[PBEsol] Pb₂ZnSnSe₄ (R3̄m): atomic volume = 25.2 Å³/atom